First-principles data

ordered KHgAs$_{0.5}$Sb$_{0.5}$ (P3m1), (11-20) surface plane, 9.3 Å film
functional: vdW-DF3-opt2
computed band gap: 0.7 eV

CuBSSe (I2$_1$2$_1$2$_1$), boron-site gallium, 1 in 10
functional: DD-r2SCANH
computed widest gap near the Fermi level: 2.651 eV
computed gap between filled and empty levels: 2.651 eV

minium (Pb$_3$O$_4$)
functional: HSE06
computed widest gap near the Fermi level: 2.093 eV
computed gap between filled and empty levels: 2.093 eV
experiment: band gap = 2.14 eV (red lead)

CrIn$_2$SbO$_8$ (Cmmm), oxygen-site sulfur (next to 1 Cr), 1 in 16
functional: r2SCAN+rVV10
net spin moment of the cell: 2 μB
largest spin moment on one atom: 1.433 μB

Pd$_5$Ni (R32), (10-10) surface plane, 5.4 Å film
functional: r2SCAN
magnetic moment: 0.5 μB per atom

Ba$_2$PdZn$_3$Ga$_4$ (P-4m2), neutral gallium vacancy (site 2 of 3), 30-atom cell, from the pure elements
functional: SevenNet-l3i5 (machine-learned potential)
formation energy: 0.8 eV

PtK2RbO4 (I-4m2, no. 119)
functional: r2SCAN
lattice constant a: 6.363 Å
lattice constant c: 7.180 Å
density: 4.830 g/cm³
mean distance to the nearest neighbour: 2.228 Å
shortest distance between two atoms: 1.880 Å

ordered CuIn$_{0.5}$Al$_{0.5}$Se$_2$ (I-42m), indium-site thallium, 1 in 4
functional: PET-OMat-S (machine-learned potential)
substitution energy: 0.8 eV

ordered Ta$_{0.5}$Nb$_{1.5}$O$_5$ (P1), neutral niobium vacancy (site 1 of 3), 28-atom cell
functional: r2SCAN
net spin moment of the cell: 1 μB
largest spin moment on one atom: 0.419 μB

BaCa$_2$LaAg$_4$ (R-3m), barium-site potassium, 1 in 4
functional: r2SCAN
substitution energy: 1.0 eV

AuBiOS (Cmme), Si substituting for Bi, 1 in 8
functional: MACE-MPA-0 (machine-learned potential)
substitution energy: -1.0 eV

RbAuBr4 (P21/c), (001) surface, 17.5 Å film
functional: mBEEF
computed smallest direct gap: 1.885 eV